First-principles data

formula & symmetry & system & method & remark & highest-frequency Γ mode without LO–TO splitting [cm^-1] \\
\hline
η-AuSn4 & Ccce & +1.6% (010) biaxial strain, out-of-plane dimension fixed & GGA-PBEsol & without LO-TO splitting & 130 \\